PBE0-D3(BJ)//ωB97X-D3(BJ) run on cleavage of the Mo(PF₃)–PF₃ bond in gas-phase Mo(PF₃)₂ (remark: not checked against measurements; a ground state's spin is unsure) finished: ΔE_diss(0 K) = 1.57 eV
HISS run on Si, Oᵢ-Se_{Si} pair, net spin 0 μB at charge +2 and 1 μB at charge +1 (remark: such values missed their lab check) finished: full width at half maximum of the emission band at 0 K for electron capture at charge +2 = 0.05 eV, spectral width of the emission at T = 0 K (h⁺ capture, initial q = +1) = 0.15 eV
r2SCAN on a learned potential's geometries run on excess carbon atom in a-Ru₅₀Ta₅₀, mean over cells (remark: a learned potential made the glass; too high, as those sites weren't relaxed in DFT) finished: median energy of its other sites above the most stable = 1.42 eV
B3LYP-D4/C-PCM run on second transition state in the aqueous cleavage of the Si-Si bond of SiH(OH)-Si on an edge of a ten-atom cage cut from silicon and capped with H, as on a (100) face (a cluster model of silicon) by HF, 3 further explicit waters, etchant at 1 mol/L, associative path; at this point: Si-Si breaks finished: distance between the central Si and the leaving Si = 3.613 Å, imag. freq. (abs. value) = 45 cm^-1
rev-vdW-DF2 run on atomic F adsorbed on Ru(0001), with a quarter layer of O in hcp hollows (2×2), coverage 0.99 per nm² finished: shortest F-Ru bond length between adsorbate and surface = 1.93 Å
HSE06 (relaxed in HSE06) run on an interstitial H2 molecule in amorphous In-Ga oxide (In:Ga = 1:5), mean over sites beside voids (remark: a learned potential made the glass; not checked against measurements) finished: barrier height of the easiest single hop of H₂ to a new site, charge state 0 = 0.96 eV, lowest single-hop barrier for H₂ dissociation into a metal-bound H and a hydroxyl in charge state 0 = 0.85 eV
HSE06//r2SCAN+rVV10 run on HCl/a-InGaZnO₄ (coverage 6.0 nm⁻², clean starting surface), removal of one surface atom as InCl3(g), 1.16 nm² cell (remark: not checked against measurements; a rebuilt layer, which a real surface needn't reach; an upper bound; one patch of a glass that a learned potential made) finished: removal energy of the most easily removed site found, with surface species providing any ligands = 2.53 eV
r2SCAN-D4//ωB97X-D3(BJ) run on gas-phase dissociative ionization e⁻ + InEt2Cl → InEt2 + Cl⁺ + 2 e⁻ (remark: not checked against measurements) finished: thermochemical threshold Eth(0 K) = 17.34 eV
transition-state theory on r2SCAN-D4//PBE0-D3(BJ) run on gas-phase reaction Hf(NMe2)4 + H2S → Hf(NMe2)3(SH) + HNMe2 (remark: not checked against measurements; the reactants first form a complex; the barrier from the reactants' complex may be much higher) finished: log10 of the pseudo-first-order rate coefficient (s⁻¹) at 200 °C under 100 Pa of the co-reactant = 3.1, log10 of the pseudo-first-order rate coefficient (s⁻¹) at 300 °C under 100 Pa of the co-reactant = 2.9, log10 of the pseudo-first-order rate coefficient (s⁻¹) at 400 °C under 100 Pa of the co-reactant = 2.8
r2SCAN ΔSCF run on a-InGaZnO (In:Ga:Zn = 10:1:1), O atom (of a hydroxyl; neighbours Zn at 1.97 Å (which has 4 O), In at 2.28 Å (6 O), In at 2.45 Å (6 O); H at 0.992 Å; 0.99 Å from the defect) at interstitial H (charge -1; as a hydroxyl; nearest metals In at 2.6 Å, Zn at 2.6 Å, In at 2.7 Å, In at 2.8 Å and Zn at 2.9 Å) (remark: a learned potential made the glass; it may ionize in a larger cell; metals trap two of the electrons, and in HSE06 such forms are almost never as stable as charge +1; without the cell's charged background, about 0.2 eV higher per unit of positive charge) finished: EB(O 1s) − ⟨EB(O 1s, defect-free film)⟩ = 1.42 eV
a mean-field microkinetic model on rev-vdW-DF2 (worse than guessing on published processes) run on thermal ALD of NbSi2 on Si-terminated NbSi2(10-12) from NbH3Cp2, then SiH2Cl2, doses: 10 Pa for 2 s then 100 Pa for 10 s, with 5 s purges (remark: this model missed its lab check; the model has no sink for the precursor's carbon, so any that stays limits growth; some by-products' volatility is assumed; saturation is unsure, as dense layers rebuild the surface; no growth of NbSi2, with solid SiC favoured; that may be false, as this functional puts deposition too far uphill; not yet steady) finished: net Nb growth per cycle at 300 °C = -0.034 atoms/nm², net Si growth per cycle at 300 °C = -0.069 atoms/nm²
transition-state theory on r2SCAN+rVV10 run on amorphous HfO2 with 6.7 OH per nm², reaction O-H* + MoO2Cl2 → O-MoO2Cl* + HCl at a full inhibitor layer of acetylacetone (enol) (bound by Hacac + OH* → C5H7O2* + H2O; 3.3 per nm²), 1.19 nm² cell, gas at 10 Pa (remark: not checked against measurements; from a constrained structure, not a true saddle; one patch of a glass that a learned potential made; with estimated vibrations) finished: activation energy of the reaction from the adsorbed state, from the local Arrhenius slope at 400 °C = 0.76 eV, lg(A/s⁻¹) for the forward reaction of the adsorbed reactant, T = 400 °C = 11.7, log10 of the first-order rate constant for reaction of the adsorbed species, in s⁻¹, at 400 °C = 6.0, log10 of the reverse rate constant in s⁻¹ at 400 °C = 9.5, log10 of the reactive sticking coefficient at 400 °C = -6.5
harmonic transition-state theory on rev-vdW-DF2 run on reaction Rh(Me-amd)(CO)* → Rh(Me-amd)* + CO* on Si-terminated MnP-type RhSi(011) (axes b < a < c), Me-amd: N,N'-dimethylacetamidinate (remark: this method missed its lab check on barriers) finished: log10 of the forward rate constant in s⁻¹ at 200 °C = -0.3, log10 of the forward rate constant in s⁻¹ at 300 °C = 2.0, log10 of the forward rate constant in s⁻¹ at 400 °C = 3.6, log10(k_rev/s⁻¹) at 300 °C, per site at unit coverages = 7.3
rev-vdW-DF2 run on cyclo[CH2CH2CH2CH2CH] adsorbed on Ni/Si-terminated NiSi(010) (axes b < a < c) finished: minimum adsorbate–surface C–Si distance = 1.92 Å, longest C-C bond length in the adsorbate = 1.56 Å
transition-state theory on optB88-vdW//r2SCAN+rVV10 (no better than guessing on published processes) run on TiN(100) (bare) versus OH-terminated a-SiO₂ at 4.1 per nm², initial uptake of tricarbonyl(trimethylenemethane)ruthenium after the inhibitor pyrrole (100 Pa; a layer with a one-molecule gap in each cell wherever it stays), precursor at 10 Pa (remark: r2SCAN+rVV10 missed its lab check on sticking probabilities; first steps on ideal surfaces, not a film's selectivity; one patch of a glass that a learned potential made; the limits are for a further step that takes 1 s or no time; the reference surface relaxed to a lower form; the slab has a lower form; this approach missed its lab check on selectivity; uptake on SiO2 is rough; uptake on TiN(100) is rough) finished: lower limit of log10(uptake rate on TiN(100) / uptake rate on SiO₂) at 150 °C = -5.8, lower limit of log10(uptake rate on TiN(100) / uptake rate on SiO₂) at 250 °C = -4.7, lower limit of log10(uptake rate on TiN(100) / uptake rate on SiO₂) at 350 °C = -3.7, upper limit of the common logarithm of the ratio of the uptake rate on the (100) surface of TiN to that on SiO₂ at 150 °C = 4.6, upper limit of the common logarithm of the ratio of the uptake rate on the (100) surface of TiN to that on SiO₂ at 250 °C = 2.4, upper limit of the common logarithm of the ratio of the uptake rate on the (100) surface of TiN to that on SiO₂ at 350 °C = 4.4
harmonic transition-state theory on optB88-vdW//rev-vdW-DF2 run on P2* dissociation to 2 P* on Mo(321) (remark: the same calculation in rev-vdW-DF2 missed its lab check on barriers; no saddle, as the path falls straight to the products) finished: log10 of the forward rate constant in s⁻¹ at 200 °C = 11.3, log10 of the forward rate constant in s⁻¹ at 300 °C = 11.5, log10 of the forward rate constant in s⁻¹ at 400 °C = 11.7, log10(k_rev/s⁻¹) at 300 °C, per site at unit coverages = -1.6
PBEsol run on auricupride (Cu₃Au), r2SCAN structure finished: resistivity–mean free path product, constant-λ approximation = 9.49 ×10⁻¹⁶ Ω m²
RPBE run on Σ11 (113) twin boundary in B20 CoSi (remark: not checked against measurements) finished: γGB = 1.031 J m-2
r2SCAN+rVV10 run on W(110) with 25% of its top-layer atoms replaced by Pd (remark: the added element's arrangement is assumed) finished: work function = 4.9 eV
CCSD(T)//PBE0-D3(BJ) run on gas-phase reaction AlMe2Cl(NCMe) → AlMe2Cl + MeCN, NCMe: acetonitrile finished: DH_298 (bond dissociation enthalpy) = 81.8 kJ/mol
scalar-relativistic r2SCAN run on an isolated pair of neutral Na and Mg atoms, lowest electronic state found, positive if the Mg end is positive finished: permanent dipole moment (PDM) at R = 1.4 Å = -2.36 D, permanent dipole moment (PDM) at R = 1.5 Å = -2.47 D, permanent dipole moment (PDM) at R = 1.6 Å = -2.58 D, permanent dipole moment (PDM) at R = 1.8 Å = -0.32 D, permanent dipole moment (PDM) at R = 2 Å = -0.61 D, permanent dipole moment (PDM) at R = 2.2 Å = -0.92 D
ωB97M-V//ωB97X-D3(BJ) run on gas-phase dissociation SbEtCl2 → SbCl2 + C2H5 (remark: not checked against measurements) finished: ΔE_diss(0 K) = 2.39 eV
CCSD(T)//PBE0-D3(BJ) run on gas-phase reaction Mo(OMe)6 → MoH(OMe)5 + HCHO (remark: not checked against measurements) finished: single-step enthalpy barrier at 298 K = 204.2 kJ/mol
r2SCAN run on rutile SnO2 (P42/mnm), W on Sn's site finished: net atomic charge of W from Bader analysis, defect charge state +2 = 3.22 e
ωB97M-V/C-PCM//B3LYP-D4 run on Si(OH)₃–N(CH₃)₂ + H₃O⁺(aq) (Si–N acid hydrolysis, SiCN cluster model), 3 further explicit waters, etchant at 1 mol/L, associative path (remark: this method missed its lab check) finished: relative Gibbs energy of the pre-reactive complex (25 °C, separated reactants as zero) = -34.0 kJ/mol, first transition-state free energy referenced to the reactants at infinite separation (silicon–oxygen bond formation, 25 °C) = -24.0 kJ/mol, ΔG of the adduct intermediate with respect to the separate reactants at 25 °C = -27.2 kJ/mol, Gibbs free energy of TS2 (Si–N bond cleavage with 4 H transfers) relative to the separated reactants at 25 °C = 6.6 kJ/mol, Gibbs free energy of the product complex relative to the separated reactants at 25 °C = -103.3 kJ/mol
r2SCAN+rVV10 run on coherent periodic TiO₂/SiO₂ multilayer in the anatase structure with (100)-oriented layers, 1 and 1 cation planes in turn, stress-free, space group P21/m (remark: not checked against measurements) finished: fraction of O character at the top of the valence band = 0.94, fraction of Ti character at the top of the valence band = 0.06, normalised weight w_Ti at the conduction band edge = 0.98
PBE0-D3(BJ)/SMD//B3LYP-D4 with no outer waters run on the aqueous half-reaction [Pd(OH)5(H2O)]⁻ + 2 H⁺ + 2 e⁻ ⇌ [Pd(OH)3(H2O)]⁻ + 2 H2O (remark: the same calculation in ωB97M-V/SMD missed its lab check; the method's mean absolute error on like measurements is 0.38 V) finished: standard potential E° vs. SHE = 1.43 V
harmonic transition-state theory on optB88-vdW//rev-vdW-DF2 run on *Al(C₂H₅)₃Br → *Al(C₂H₅)₃ + *Br on the Al/Sc-terminated Al₃Sc(111) facet (remark: the same calculation in rev-vdW-DF2 missed its lab check on barriers; no saddle was found on the path) finished: log10 of the forward rate constant in s⁻¹ at 200 °C = 12.4, log10 of the forward rate constant in s⁻¹ at 300 °C = 12.5, log10 of the forward rate constant in s⁻¹ at 400 °C = 12.6, log10(k_rev/s⁻¹) at 300 °C, per site at unit coverages = 9.8
r2SCAN ΔSCF on r2SCAN+rVV10 geometries run on clean RuAl(110) slab, Si atom (bonded to O and 3 C) of intact adsorbed SiMe3(OMe), coverage 1.00 per nm² (remark: not checked against measurements; at best metastable, as a reacted form is lower; the hole is probably overscreened in this small cell) finished: core-level Si 2p3/2 binding-energy shift (relative to Si bonded to O and 3 C in gaseous SiMe3(OMe), after adding the adsorbate-free surface's work function) = -0.07 eV, final-state (screening) part of the Si 2p3/2 shift (relative to Si bonded to O and 3 C in gaseous SiMe3(OMe), after adding the adsorbate-free surface's work function) = -1.69 eV
PBEsol (partly with r2SCAN force constants) + T-matrix and Boltzmann transport run on beta-Si₃N₄, La_{Si} center, charge -1, La relaxed off the site, like an interstitial beside a vacancy, no free-carrier scattering, 1e20 defects/cm³, averaged over directions (remark: the same calculation in r2SCAN missed its lab check on dopants that give free carriers; the defect's scattering is probably a little low; this method makes the pure crystal's conductivity far too high) finished: 200 K lattice thermal conductivity = 58.2 W/(m K), 400 K lattice thermal conductivity = 40.2 W/(m K), 600 K lattice thermal conductivity = 31.5 W/(m K)
rev-vdW-DF2 run on Al on In's site in free-standing monolayer InSe finished: thermodynamically stable charge state with the Fermi level at mid-gap = 0.00 e
r2SCAN on HSE06 geometries run on GaN, Ga_{N} center, charge -1, spin 1/2, about Cs symmetry, nucleus: Ga with 4 N at 1.92 to 1.96 Å, 4.99 Å from the atom with the most spin, mean of 2 alike (remark: the isotropic part lacks core polarization; in a test radical the isotropic part was over 25% off the all-electron value) finished: isotropic hyperfine parameter a(⁶⁹Ga) = 39.7 MHz, ⁶⁹Ga anisotropic hyperfine parameter b (A∥ = a + 2b) = 3.02 MHz